First-principles data

Crystal & Space group & Theory & R(450 nm) [%] & R(550 nm) [%] & R(633 nm) [%] & R(650 nm) [%] \\
\hline
Li2Mg6Pd & P-3m1 & r2SCAN & 75 & 77 & 77 & 76 \\
trigonal LaZrNi$_{2}$As$_{2}$ & P-3m1, trigonal & r2SCAN & 39 & 41 & 44 & 44 \\
Zr6ZnGa & P4/mmm & r2SCAN & 54 & 58 & 60 & 60 \\
Ni2GeSi & Pmn21 & r2SCAN & 48 & 54 & 53 & 53 \\
W8Cr & I4/mmm & r2SCAN & 54 & 56 & 58 & 59 \\
monoclinic Y$_{6}$SbP$_{3}$S$_{2}$ & C2/m, monoclinic & r2SCAN & 30 & 25 & 23 & 23 \\
KNi(CO3)2 & R-3 & r2SCAN+U & 7 & 4 & 6 & 6 \\
monoclinic Zr$_{2}$IrZn & P2$_{1}$/m, monoclinic & r2SCAN & 45 & 51 & 55 & 55 \\